DFT results

freestanding (101)-oriented tetragonal ZrO2 (P42/nmc) thin film with a thickness of 6 cation layers, bare, 1 Al_Zr + 1 F_O per 45 Å² cell in the top cation layer, hkl on a = 3.6, b = 3.6, c = 5.2 Å
functional: r2SCAN+rVV10
remark: not checked against measurements
ECN_av(Al): 4.7
mean Al bond distance: 1.858 Å
mean QTAIM charge of Al: 2.50 e
⟨N_cat⟩ of F: 2
mean F bond distance: 2.300 Å
mean QTAIM charge of F: -0.77 e

(0001)-oriented wurtzite-phase ZnO, surface-hydroxylated to 5.6 bridging OH groups/nm², B atom (bonded to 3 F, and to O of the surface) of intact adsorbed BF3, adsorbed at a surface density of 0.92 × 10¹⁴ per cm²
functional: r2SCAN+rVV10
remark: the slab has an unscreened polarization field; a bond of the surface opens
minimum B–F bond length: 1.36 Å
maximum bond distance r_max(B–F): 1.48 Å
B–O(surf) bond length: 1.43 Å
vertical position with respect to the top non-H surface atom prior to adsorption: 1.2 Å

t-hafnium(IV) oxide, vanadium atom occupying a Hf lattice site
functional: r2SCAN with HSE06 band edges
remark: a charge may not be stable; such peaks were too low in GaN; this method missed its lab check on levels
Eem (radiative e⁻ capture, initial charge 0): 1.96 eV

cubic boron nitride, Co atom occupying a B lattice site, charge -1, spin 3/2, about Td symmetry, nucleus: Co with 4 N at 1.82 Å, part of the defect and with the most spin
functional: HSE
integrated spin magnetization in the atom's Voronoi volume: 2.416 electrons
l = 0 projected spin population in the atom's PAW sphere: 0.009 electrons
integrated p spin density inside the atomic PAW sphere: 0.165 electrons
integrated d spin density inside the atomic PAW sphere: 2.210 electrons

amorphous indium gallium zinc oxide with an atomic ratio of In:Ga:Zn = 3:1:2, O atom (neighbours Zn at 1.98 Å (which has 4 O), Zn at 2.04 Å (4 O), In at 2.18 Å (5 O), In at 2.26 Å (5 O); 2.41 Å from the defect) at an O vacancy (charge +2; the missing O was bonded to 2 In and 1 Zn; nearest metals Zn at 2.2 Å, In at 2.6 Å, In at 2.6 Å, Zn at 2.9 Å and In at 3.1 Å), 1 eV smearing, energy calibration from the experimental ZnO peak position
functional: LAK with a full core hole on r2SCAN geometries
remark: not checked against measurements; a learned potential made the glass
cross section at the 1st of 2 maxima in the O K-edge NEXAFS spectrum: 1.17 Mb
peak absorption cross section at the oxygen K edge (2nd peak out of 2): 0.45 Mb

amorphous In-Zn oxide (In:Zn = 2:1), In atom (bonded to 5 O at 2.03 to 2.64 Å), defect-free, quenched sample 6
functional: HSE06 on r2SCAN geometries
remark: such values missed their lab check, which had only other elements; a learned potential made the glass
¹¹⁵In NMR quadrupolar coupling parameter C_Q: -146 MHz

NH3-assisted hydrolysis of the Si–N bond in the SiCN cluster model Si(CH3)2(NH2)-NHSiH3 in aqueous solution, explicit solvation by 3 further H2O, 1 mol dm⁻³ etchant, by an associative mechanism
functional: PBE0-D3(BJ)/SMD//B3LYP-D4
remark: this method missed its lab check; the change with temperature is unreliable; ωB97M-V's Si-N barriers are far below those from measured etch rates
lg(k/s⁻¹) per bond from Eyring theory at 80 °C and c(etchant) = 1 mol/L: -1.2

AlN (aluminium nitride), H interstitial next to a Ge atom occupying an Al lattice site, charge -1, spin 1/2, about Cs symmetry, nucleus: N with 3 Al at 1.84 Å, 2.3 Å from the atom with the most spin
functional: r2SCAN on HSE06 geometries
remark: this charge is never the stable one; in a test radical the isotropic part was over 25% off the all-electron value
a_iso(¹⁴N): 77.6 MHz
nitrogen-14 anisotropic hyperfine parameter (A∥ − a)/2: 7.50 MHz

elementary step MoOCl4* → MoOCl3* + Cl* on B-covered Mo(321) with 16.2 preadsorbed B atoms per nm², periodic surface cell of 1.11 square nanometres
functional: harmonic transition-state theory on RPBE//rev-vdW-DF2
remark: it may split as it lands; the search may have missed a lower arrangement of the layer; may be too fast, as any rise to the separated fragments isn't counted
log10 of the forward rate constant in s⁻¹ at 200 °C: 12.8
log10 of the forward rate constant in s⁻¹ at 300 °C: 12.7
log10 of the forward rate constant in s⁻¹ at 400 °C: 12.7

clean Pd(111), surface Pd atom (bonded to H and 9 Pd; 0.1 Å above the adsorbate-free surface's top heavy atom; one of 2 alike) beside reacted SiHCl3 (split into Cl3Si (on Pd) and H (on Pd)), adsorbed at a surface density of 0.95 × 10¹⁴ per cm²
functional: r2SCAN on r2SCAN+rVV10 geometries
remark: other products may be lower
Bader effective charge of palladium in the ground state: 0.01 e
QTAIM charge of Pd in the presence of the core hole, including the hole's charge: 0.20 e

amorphous indium gallium zinc oxide with an atomic ratio of In:Ga:Zn = 5:1:6, Zn atom (bonded to 4 O and 1 H; to 4 O without the defect; 2.23 Å from the defect) at interstitial H (charge -1; as H on metal; nearest metals Zn at 1.7 Å, In at 1.9 Å, Zn at 2.2 Å, Zn at 3.3 Å and In at 3.5 Å)
functional: r²SCAN
remark: such values missed their lab check; a learned potential made the glass; usually not the lowest form at this charge
⁶⁷Zn quadrupole coupling constant (C_Q): 29.4 MHz
EFG tensor asymmetry: 0.56

MgO (magnesium monoxide), O vacancy next to a Ga atom occupying a Mg lattice site, charge 0, spin 1/2, about C4v symmetry, nucleus: Ga with 5 O at 2.23 to 2.34 Å, part of the defect and with the most spin
functional: HSE
remark: the isotropic part lacks core polarization
gallium-69 contact hyperfine constant: 5500 MHz
b(⁶⁹Ga) (axial hf term, A∥ = a + 2b): -6.59 MHz

layered hexagonal (held flat) AlN with Mg on 8.33% of the cation sites and Zr on 8.33% of the cation sites, clamped to the wurtzite phase's (0001) plane at +2% biaxial strain, one quasi-random Al40Mg4Zr4N48 cell
functional: DFT-LDA
remark: not checked against measurements
cell parameter a: 3.221 Å
lattice parameter c: 4.335 Å

α-aluminum(III) oxide, O vacancy next to a Ge atom occupying an Al lattice site, net spin moment: 0 μB for charge +3, 1 μB for charge +2, metastable defect configuration for charge +2
functional: HISS
remark: one charge is never the lowest (negative U); the pair isn't bound at some charges
total mass-weighted distortion ΔQ (+3/+2): 2.10 amu^½ Å
largest atomic displacement between the +3 and +2 charge states: 0.17 Å

amorphous InGaZnO4 (cooled at 3 K/ps), O atom (bonded to 1 In and 2 Ga; 3.41 Å from the defect) at an O vacancy holding one H (charge +1; as H on metal; the missing O was bonded to 1 In, 1 Ga and 1 Zn; nearest metals Zn at 1.8 Å, In at 2.0 Å, Ga at 2.5 Å, Ga at 3.3 Å and In at 3.7 Å)
functional: r²SCAN
remark: such values missed their lab check; a learned potential made the glass
¹⁷O NMR quadrupolar coupling parameter C_Q: 5.54 MHz
EFG tensor asymmetry: 0.45

HfO2 in the polar orthorhombic Pca2₁ phase with Y on 12.5% of the cation sublattice, layered by filling adjacent cation planes ⊥ b in turn, and charge-compensating vacancies on 3.12% of O sites, σ = 0, Hf28Y4O62 simulation cell, monodomain, direction 1 = longest axis, direction 3 = +P defined from the fluorite structure
functional: HSE
remark: not checked against measurements
e33 piezoelectric coefficient: -0.92 C/m²
e31 piezoelectric coefficient: -1.17 C/m²
e32 piezoelectric coefficient: -1.16 C/m²
e15 piezoelectric coefficient: -0.12 C/m²
e24 piezoelectric coefficient: 0.47 C/m²

α-cristobalite SiO2(101) with a single-silanol density of 4.9 nm⁻², band of the O-H stretch of OH bonded to Si (one mode per cell) at the reacting site before the step Zr-O-H* + HfCl4 → Zr-O-HfCl3* + HCl (earlier: ZrCl4 binds at O-H and loses Cl as HCl, then H2O replaces the grafted group's Cl with OH, releasing HCl (three times)), slab model with a cell area of 1.6 nm²
functional: rev-vdW-DF2
remark: not checked against measurements
out-of-plane IR intensity per cell: 6.2 km/mol

clean Al(111), F atom (in F4W; bonded to W, and to Al of the surface; one of 3 alike) of the adsorbed product of the step WF5* → WF4* + F* (earlier: WF6 dissociates at its bond to F), adsorbed at a surface density of 0.91 × 10¹⁴ per cm²
functional: RPBE ΔSCF on r2SCAN+rVV10 geometries
remark: not checked against measurements; not fully relaxed in its magnetic state; may be in another magnetic state; the product may have lower forms
F 1s binding energy shift relative to F bonded to W in gas-phase WF6 (work function of the adsorbate-free surface added): -3.70 eV

NaCl-type GaN with 4.17% Be and 4.17% Sn substitution on the cation sublattice, no applied stress, one SQS realization with cell contents Ga44Be2Sn2N48
functional: DFT-LDA
remark: the same calculation in r2SCAN+rVV10 missed its lab check
energy difference from the wurtzite phase, E − E_wurtzite: 844.9 meV per formula unit

Ge dangling bond back-bonded to three Ge atoms near the Al2O3/Ge(001) interface, 0.7 Å into the Ge from interface 1, the upper (001) face of Ge against Al2O3, total charge 0, reaction: Ge-H + H′2 → Ge-H′ + HH′
functional: r2SCAN+rVV10
remark: one path at one site in one model; an end point may not be fully relaxed; the path dips below its start; not checked against measurements
initial state (IS) energy with the noninteracting neutral passivated defect and H2 gas molecule as the reference: -0.02 eV

reaction CN* → C* + N* on Al/Co-terminated CoAl(110) precovered with 3.3 I per nm², periodic surface cell of 0.91 square nanometres
functional: rev-vdW-DF2
dTS(C-N), breaking bond: 1.92 Å
ν‡ (magnitude of the imaginary frequency, fixed slab): 346 cm^-1
q_ads(TS), net Bader charge: -2.55 e
zero-point energy correction to the forward activation energy: -0.05 eV

freestanding (101)-oriented tetragonal ZrO2 (P42/nmc) thin film with a thickness of 6 cation layers, bare surfaces, (hkl) referred to 3.6 × 3.6 × 5.2 Å, 1 Ce-for-Zr substitution per 45 Å² cell, dopants in the second cation layer
functional: one-shot HSE06 on r2SCAN+rVV10 orbitals and geometries
remark: not checked against measurements; the k-mesh can miss a band edge
ionization energy of the surface near the dopants: 7.89 eV
IE (face away from the dopants): 7.88 eV
χ (dopant-side surface): 3.24 eV
electron affinity (E_vac − EC), far face: 3.23 eV
calculated band gap (counting any surface states): 4.66 eV

bare Nb(110), ordered monolayer of the thiol C6H6S (R-SH → RS* + ½ H2, R = phenyl), 3.72 molecules per nm², 2 per cell
functional: r2SCAN+rVV10 on rev-vdW-DF2 geometries
remark: this kind of calculation missed its lab check; such changes were mostly too negative; a ring has leant over, and binds through its carbons
work function change upon coating: -1.75 eV

InMe3 adsorbed on GaN(10-10), with one F on each top Ga and one H on each top N, non-dissociative adsorption, θ = 1.01 nm⁻²
functional: r2SCAN+rVV10
remark: at best metastable, as a reacted form is lower in r2SCAN+rVV10
Bader net charge on the adsorbed molecule or its fragments: 0.05 e
vacuum level shift upon adsorption: -0.11 eV